Q: What does r²SCAN give for H interstitial in amorphous In-Sc-O (In:Sc = 5:1) (net charge -1, H bridging three In atoms at 1.82, 2.32 and 2.40 Å, minimum H–O separation 2.49 Å) (remark: a learned potential made the glass; this method's wavenumbers just missed their lab check)?
A: The highest hydrogen mode frequency, harmonic is 1382 1/cm and the net atomic charge of H from Bader analysis is -0.46 e.

Task: estimate the r²SCAN result for H interstitial in amorphous In-Sn-O (In:Sn = 9:1) (charge -1, H coordinated by 2 In (1.77 Å, 2.25 Å), nearest-neighbour O of H at 2.26 Å) (remark: a learned potential made the glass; this method's wavenumbers just missed their lab check).
Answer: highest hydrogen mode frequency, harmonic 1690 1/cm and net atomic charge of H from Bader analysis -0.42 e

Q: What does r²SCAN give for interstitial H in amorphous In-Ga-Mg oxide (In:Ga:Mg = 1:1:1) (charge -1, with H bonded to Ga at 1.58 Å, In at 2.23 Å, and 2.47 Å from the nearest O) (remark: a learned potential made the glass; this method's wavenumbers just missed their lab check)?
A: The highest hydrogen mode frequency, harmonic is 1851 1/cm and the net atomic charge of H from Bader analysis is -0.48 e.

Q: What does r²SCAN give for H interstitial in amorphous In-W-O (In:W = 5:1) (q = -1, H–In = 1.74 Å, nearest O at 2.41 Å from H) (remark: a learned potential made the glass; this method's wavenumbers just missed their lab check)?
A: The highest hydrogen mode frequency, harmonic is 1764 1/cm and the net atomic charge of H from Bader analysis is -0.39 e.

Q: What does r²SCAN give for H_i in a-Ga-Sn-Zn-O (Ga:Sn:Zn = 1:2:4) (charge state -1, H bonded to Ga (1.60 Å) and Zn (1.77 Å), closest O 2.46 Å away from H) (remark: a learned potential made the glass; this method's wavenumbers just missed their lab check)?
A: The highest hydrogen mode frequency, harmonic is 1817 1/cm and the net atomic charge of H from Bader analysis is -0.42 e.

Q: What does r²SCAN give for H interstitial in amorphous Ga-Sn-O (Ga:Sn = 1:1) (charge -1, H coordinated by 2 Ga (1.59 Å, 1.65 Å), nearest-neighbour O of H at 2.22 Å) (remark: a learned potential made the glass; this method's wavenumbers just missed their lab check)?
A: The highest hydrogen mode frequency, harmonic is 2133 1/cm and the net atomic charge of H from Bader analysis is -0.44 e.

Task: estimate the r²SCAN result for an O vacancy holding one H in amorphous In-Ti oxide (In:Ti = 5:1) (charge +1, with H bonded to In at 1.93 Å, In at 2.24 Å, In at 2.25 Å, and 2.69 Å from the nearest O) (remark: a learned potential made the glass; this method's wavenumbers just missed their lab check).
Answer: highest hydrogen mode frequency, harmonic 1211 1/cm and net atomic charge of H from Bader analysis -0.48 e

Task: estimate the r²SCAN result for substitutional hydrogen on an oxygen site, H_O, in amorphous indium aluminum zinc oxide (In:Al:Zn = 3:1:2) (charge -1, H coordinated by 2 Al (1.61 Å, 1.83 Å), nearest-neighbour O of H at 2.44 Å) (remark: a learned potential made the glass; this method's wavenumbers just missed their lab check).
Answer: highest hydrogen mode frequency, harmonic 1929 1/cm and net atomic charge of H from Bader analysis -0.82 e

Task: estimate the r²SCAN result for a single H substituting for one O in amorphous In–Al oxide of composition In:Al = 2:1 (charge -1, H coordinated by 2 In (1.84 Å, 2.07 Å), nearest-neighbour O of H at 2.64 Å) (remark: a learned potential made the glass; this method's wavenumbers just missed their lab check).
Answer: highest hydrogen mode frequency, harmonic 1414 1/cm and net atomic charge of H from Bader analysis -0.47 e

Task: estimate the r²SCAN result for H interstitial in amorphous In-Sn-O (In:Sn = 5:1) (net charge -1, H bridging three In atoms at 1.79, 2.33 and 2.36 Å, minimum H–O separation 2.46 Å) (remark: a learned potential made the glass; this method's wavenumbers just missed their lab check).
Answer: highest hydrogen mode frequency, harmonic 1582 1/cm and net atomic charge of H from Bader analysis -0.44 e

Q: What does r²SCAN give for H interstitial in amorphous In-Zn-O (In:Zn = 1:1) (charge state -1, H bonded to Zn (1.73 Å) and In (1.92 Å), closest O 2.78 Å away from H) (remark: a learned potential made the glass; this method's wavenumbers just missed their lab check)?
A: The highest hydrogen mode frequency, harmonic is 1421 1/cm.

Q: What does r²SCAN give for an O vacancy holding one H in amorphous In-Si-Zn oxide (In:Si:Zn = 3:1:2) (charge +1, with H bonded to In at 1.91 Å, In at 2.08 Å, and 2.57 Å from the nearest O) (remark: a learned potential made the glass; this method's wavenumbers just missed their lab check)?
A: The highest hydrogen mode frequency, harmonic is 1222 1/cm and the net atomic charge of H from Bader analysis is -0.47 e.